Within LC-ωPBE-D3(BJ)/SMD//B3LYP-D4, water-induced Si–F scission in Si(OH)₃-F under aqueous conditions (3 additional explicit water molecules, pure water, associative mechanism) (remark: this method missed its lab check) is found to have a Gibbs free energy barrier at 25 °C (largest rise from the reactants or any preceding minimum) of 76.8 kJ mol⁻¹ and a base-10 logarithm of the per-bond Eyring rate (s⁻¹) in neat water at 25 °C of -0.7.
Within r2SCAN+rVV10, OH-terminated a-InGaZnO₄ with 3.4 HCl/nm² adsorbed (rearranged structure) (periodic surface cell, 1.16 nm² in area) (remark: a rebuilt layer, which a real surface needn't reach; from a provisional projection; one patch of a glass that a learned potential made) is found to have a mean H-O ICOHP for added H bonded to 1 O of -8.88 eV and a ⟨ICOBI⟩(H–O), added H, CN_O = 1 of 0.70.
Within HSE, substitutional Cu on the Hf site in monoclinic ordered Hf₀.₅Zr₀.₅O₂ (Pc) (polar orthorhombic phase, Hf and Zr in alternate (001) planes, charge +2, spin 3/2, about C1 symmetry, nucleus: Zr with 7 O at 2.02 to 2.27 Å, 4.8 Å from the atom with the most spin) (remark: a lower, rearranged state exists) is found to have a spin density integrated over the atom's Voronoi cell of -0.017 electrons, a PAW-sphere s spin population of the atom of -0.003 electrons, a p-orbital spin population in the atom's PAW sphere of -0.001 electrons and a d-orbital spin population in the atom's PAW sphere of -0.013 electrons.
Within GGA-PBEsol, the band of the symmetric Si-H stretch of SiH2 bonded to Si (one mode per cell) at the reacting site after the step Si2H6(g) → Si2H5* + H* (at the two atoms of one dimer (bare Si and bare Ge)) on adsorbate-free Si(001)-(2x1) (computational cell 2.4 nm² in area) (remark: the product may have lower forms) is found to have a harmonic wavenumber of 2081 1/cm.
Substitutional Pb solute on the Al site at a coherent (111) twin boundary in cubic Al (Fm3̄m) (with respect to the same site in the bulk) was studied in RPBE on rescaled r2SCAN geometries (VASP) (remark: not checked against measurements), where its site energy at 0.0 Å from the fault center (hexagonal stacking) equals -0.110 eV and its E_site at d = 2.3 Å from the fault center (cubic layer) equals -0.021 eV.
Within r²SCAN, the fcc Ir(111)/Ti-terminated NaCl-type TiN(111) (7 atomic layers)/fcc Ir(111) stack (written from the bottom layer up, lattice-matched with 16:13:16 surface cells, strains up to 0.5%, close-packed rows misoriented by 14° at the lower interface and 14° at the upper, upper lead a twin of the lower) (remark: this method missed its lab check; an idealized interface) is found to have an adhesion energy between the TiN and the upper Ir of 5.82 J/m2.
Within LAK + Landauer transport, the bcc W(110) / D023 Al3Zr(114) junction (sequence from the lowest layer up, 16:2 near-coincidence of surface cells, strains within 1.6%, 15° rotation between one crystal's close-packed rows and the next's) (remark: the same calculation in r2SCAN missed its lab check on sharp joins of pure metals; an idealized interface) is found to have a RA of 3.02 fΩ m², a R̄ (incident from bottom W) of 71.2 %, a mean backscattering probability for electrons from the upper Al₃Zr of 48.2 % and an area-normalised Landauer conductance, G/A of 0.1974 ×10¹⁵ S/m².
Substitutional Nb on the Si site in α-quartz SiO₂ (lowest-energy configuration for each charge state) was studied in HSE (remark: not checked against measurements), where its (0/−1) defect level above the top of the valence band equals 6.70 eV, its rate of change with pressure of E_T − E_V for the (0/-1) level equals 30 meV/GPa and its pressure coefficient of E_C − ε(0/-1) equals 75 meV/GPa.
Within B2GP-PLYP-D3(BJ)//ωB97X-D3(BJ), the gas-phase dissociative electron attachment e⁻ + Zr(OMe)3 → Zr(OMe)2⁻ + OCH3 (remark: not checked against measurements) is found to have a thermochemical threshold at 0 K of 4.62 eV.
RhCl(CO)2 adsorbed on Rh(111) precovered with 23.8 B per nm² (1.01 nm² cell) was studied in rev-vdW-DF2 (remark: the surface itself rearranges; an adsorbed state may be short-lived; it may split as it lands; the layer has a lower arrangement that the search missed), where its intra-adsorbate Rh–Cl bond length equals 2.78 Å.
Within HSE06 on r2SCAN geometries, an O atom (bonded to 3 In and 1 Zn at 2.10 to 2.35 Å) in amorphous In-Zn oxide (In:Zn = 1:5) (defect-free, quenched sample 1) (remark: such values missed their lab check; a learned potential made the glass) is found to have a ¹⁷O QCC (C_Q) of 2.78 MHz.
Within ωB97M-V/C-PCM//B3LYP-D4, the aqueous cleavage of the Ga-O bond of Ga(OH)2(H2O)-OZn(OH)(H2O)2 (a cluster model of an oxide of In, Ga, Zn or Sn, such as IGZO or ITO) by oxalic acid (pathway with the entering group first bound to the metal, at 1 M etchant with 3 more explicit waters) (remark: this method missed its lab check; in ωB97M-V/SMD it lies below a neighboring minimum, so is no barrier from that side; includes the metal's uptake of water; the metal may hold too few waters; forms with a further bridge, which can be much lower, were left out) is found to have a relative Gibbs energy of the third transition state (hydrogen transfer, 25 °C, separated reactants = 0) of -35.3 kJ mol⁻¹.
the surface step MoO₂(CH₃)I* + H* → MoO₂I* + CH₄* on the (321) face of molybdenum was studied in r2SCAN+rVV10//rev-vdW-DF2 (remark: the same calculation in rev-vdW-DF2 missed its lab check; only an estimate, as no saddle converged), where its E_TS − E_IS, with the reactants adsorbed separately as the initial state equals 1.50 eV.
Within DD-r2SCAN, substitutional Fe on the Al site in corundum (Al₂O₃) (lowest-energy configuration for each charge state) (remark: the supercell may bias an open shell's anisotropy; not checked against measurements) is found to have a change in formation energy per unit tensile biaxial strain in the (001) plane for charge state -1 with the Fermi level at the valence band maximum of -288 meV/%, a rate of change of the formation energy with uniaxial-stress tensile strain along [100], q = -1, Fermi energy at the valence band edge, lowest value over orientations of -106 meV/% and an upper limit over orientations of the formation energy vs. tensile strain slope, uniaxial stress along [100], charge -1, Fermi energy at the valence band edge of -94 meV/%.
Within binary-encounter-Bethe (BEB) theory on Hartree-Fock orbitals with an ωB97M-V threshold, gaseous CoMe2 (name: dimethylcobalt) (remark: not checked against measurements; its ionization threshold is unsure; Hartree-Fock's electronic state may differ from DFT's) is found to have a total electron ionization cross section at 10 eV of 0.117 Å², a total electron ionization cross section at 12 eV of 0.508 Å², a total electron ionization cross section at 15 eV of 1.48 Å², a total electron ionization cross section at 20 eV of 3.60 Å², a total electron ionization cross section at 30 eV of 6.50 Å² and a total electron ionization cross section at 50 eV of 8.88 Å².
The vacancy-C pair (V_O–C_O) in orthorhombic HfO₂ (Pca2₁) (lowest-energy state along the hop path) was studied in HSE (remark: a rival form or path lies close; not checked against measurements), where its relaxation volume in charge state 0 equals 3.9 Å³.